First-principles data

Crystal	Symmetry	System	Functional	Remark	Result
hexagonal GaAuZr4N2(11-20) surface	P-6m2, no. 187	slab thickness = 8.1 Å	GGA-PBEsol	-	N(E) within ~0.2 eV of EF 0.624 states/eV per atom
cobalt	-	(0001) surface slab, roughly 10 Å in thickness, outermost Co sites occupied by Rh	DFT-LDA	-	N(E) within ~0.2 eV of EF 1.514 states/eV per atom; spin polarization near the Fermi level -2.69 %; largest single-site spin moment (m_max) 1.597 μB
orthorhombic PdNb3	Cmmm, no. 65	-	HSE	-	N(E) within ~0.2 eV of EF 0.674 states/eV per atom; mean magnitude of the group velocity on the Fermi surface 5.677 10⁵ m/s
tetragonal Ru3NbTaTi	P4mm, no. 99	-	GGA-PBEsol	-	N(E) within ~0.2 eV of EF 0.793 states/eV per atom; isotropic shear modulus μ (Hill approximation) 92.32 GPa; Young's modulus (Voigt–Reuss–Hill average) 246.0 GPa; elastic stiffness constant C11 408.1 GPa; elastic stiffness constant C12 146.2 GPa; elastic stiffness constant C13 187.7 GPa
orthorhombic Pd2Y7S2(010) surface	Imm2, no. 44	slab thickness = 7.4 Å	r²SCAN	-	N(E) within ~0.2 eV of EF 1.163 states/eV per atom
rhombohedral SnAlS2(11-20) surface	R-3m, no. 166	slab thickness = 5.2 Å	SCAN+rVV10	-	N(E) within ~0.2 eV of EF 0.380 states/eV per atom
Ta5W4	I4/mmm	(110) surface, 20.5 Å film	GGA-PBEsol	-	N(E) within ~0.2 eV of EF 0.805 states/eV per atom
Ni3Sn2Sb2	Cm	(010) surface, 6.0 Å film	r²SCAN	-	N(E) within ~0.2 eV of EF 0.568 states/eV per atom
CoTeBr	Pmmn	-	PBEsol+SOC	doubtful	N(E) within ~0.2 eV of EF 0.554 states/eV per atom
orthorhombic MoTi(010) surface	Pmmn, no. 59	slab thickness = 6.7 Å	r²SCAN	-	N(E) within ~0.2 eV of EF 1.211 states/eV per atom
hexagonal PbPdLa(10-10) surface	P-62m, no. 189	slab thickness = 20.1 Å	GGA-PBEsol	-	N(E) within ~0.2 eV of EF 0.488 states/eV per atom
NiAgCu4	P-3m1	(10-10) surface, 9.0 Å film	r²SCAN	-	N(E) within ~0.2 eV of EF 0.469 states/eV per atom; spin polarization near the Fermi level -31.25 %; largest single-site spin moment (m_max) 0.619 μB
tetragonal SnCuAg2Te4(100) surface	I-42m, no. 121	slab thickness = 6.1 Å	HSE	-	N(E) within ~0.2 eV of EF 0.443 states/eV per atom
CaPdCd	Pnma	(010) surface, 8.6 Å film	r²SCAN+D3(BJ)-ATM	doubtful	N(E) within ~0.2 eV of EF 0.434 states/eV per atom
triclinic Cu2NiLa(001) surface	P-1, no. 2	slab thickness = 12.0 Å	SG4	-	N(E) within ~0.2 eV of EF 0.639 states/eV per atom
hexagonal HfBe2(11-20) surface	P6/mmm, no. 191	slab thickness = 9.4 Å	SCAN+rVV10	-	N(E) within ~0.2 eV of EF 0.934 states/eV per atom
tetragonal PtRh4Ti5(110) surface	P4/mmm, no. 123	slab thickness = 8.2 Å	r²SCAN+SOC	-	N(E) within ~0.2 eV of EF 1.003 states/eV per atom
Y2Sc3	I4/mmm	-	HSE	-	N(E) within ~0.2 eV of EF 1.435 states/eV per atom
tetragonal Pt7MnGe2(100) surface	I4/mmm, no. 139	slab thickness = 5.9 Å	r²SCAN	-	N(E) within ~0.2 eV of EF 0.606 states/eV per atom; spin polarization near the Fermi level 9.68 %; largest single-site spin moment (m_max) 4.342 μB
hexagonal Ga2RuY6(10-10) surface	P-62m, no. 189	slab thickness = 13.4 Å	r²SCAN	-	N(E) within ~0.2 eV of EF 1.000 states/eV per atom
hexagonal Cu4ScLa	P6/mmm, no. 191	-	rev-vdW-DF2	-	N(E) within ~0.2 eV of EF 0.721 states/eV per atom
tetragonal ordered W0.5Mo0.5Si(110) surface	P4mm, no. 99	slab thickness = 11.2 Å	HSE	-	N(E) within ~0.2 eV of EF 0.387 states/eV per atom
Zr3O	-	(11-20) surface slab, approximately 11 Å thick	HSE	-	N(E) within ~0.2 eV of EF 0.571 states/eV per atom
Zr4AuAg	P4/mmm	-	r²SCAN+D3(BJ)	-	N(E) within ~0.2 eV of EF 0.488 states/eV per atom
tetragonal NiTa8(110) surface	I4/mmm, no. 139	slab thickness = 13.5 Å	HSE	-	N(E) within ~0.2 eV of EF 0.853 states/eV per atom
hexagonal Cu2NiCo3	P-6m2, no. 187	-	GGA-PBEsol	-	N(E) within ~0.2 eV of EF 0.938 states/eV per atom; spin polarization near the Fermi level -54.79 %; isotropic shear modulus μ (Hill approximation) 79.47 GPa; Young's modulus (Voigt–Reuss–Hill average) 211.9 GPa; elastic stiffness constant C11 338.4 GPa; elastic stiffness constant C12 194.6 GPa
tetragonal RuTa4(100) surface	I4/m, no. 87	slab thickness = 7.2 Å	HSE	-	N(E) within ~0.2 eV of EF 0.587 states/eV per atom
cubic InPdPtCa(110) surface	F-43m, no. 216	slab thickness = 9.4 Å	r²SCAN	-	N(E) within ~0.2 eV of EF 0.314 states/eV per atom
tetragonal NbZr4N4(100) surface	I4/m, no. 87	slab thickness = 7.1 Å	HSEsol	-	N(E) within ~0.2 eV of EF 0.279 states/eV per atom
hexagonal AlAgZr	P-6m2, no. 187	-	r²SCAN+rVV10+SOC	-	N(E) within ~0.2 eV of EF 0.582 states/eV per atom; mean magnitude of the group velocity on the Fermi surface 4.065 10⁵ m/s
trigonal ordered Ge0.5Si2.5C	P3m1, no. 156	-	WC	-	N(E) within ~0.2 eV of EF 0.207 states/eV per atom
LaZnSi	P-6m2	-	GGA-PBEsol	-	N(E) within ~0.2 eV of EF 0.892 states/eV per atom; mean magnitude of the group velocity on the Fermi surface 2.850 10⁵ m/s